{"compound": "CsLa4Zn2GeAsO5", "space_group": "#10", "method": "DFT (r2SCAN)", "V/N [A^3/atom]": 20}